Simulation summary

formula & symmetry & theory & average volume per atom [Å³/atom] \\
\hline
KAgBiCl6 & C2 & r2SCAN+rVV10 & 30.1 \\
Al3FeSc2 & R-3m, #166 & r2SCAN & 17.1 \\
Ga2ZrMg & P4/mmm, #123 & r2SCAN & 17.8 \\
CoFeY & P-6m2, #187 & r2SCAN & 17.8 \\
LaAg2SnSi & I4mm & r2SCAN & 22.1 \\
Zn4ZrMg3 & P4/mmm, #123 & r2SCAN & 17.4 \\
ordered Sr0.5Ca0.5HfO3 & Imm2, #44 & r2SCAN & 13.3 \\
Pd3Sr3Sb & Cmcm, #63 & r2SCAN & 26.1 \\
Rh2Ta & Cmmm, #65 & r2SCAN & 14.9 \\
LaCs3Te2O9 & P63/mmc, #194 & r2SCAN & 17.3 \\
Tm2LaCs3Se6 & C2/m, #12 & r2SCAN+rVV10 & 32.5 \\
Np2BaCsO7 & P4/mmm, #123 & r2SCAN & 18.5 \\
InPd6Sb & P4/mmm, #123 & r2SCAN & 16.1 \\
Hf2NiPd & C2/m & r2SCAN & 17.2 \\
Sn2Mo & P6222, #180 & r2SCAN & 20.8 \\
Sn2InAgSr & I-4m2, #119 & r2SCAN & 28.1 \\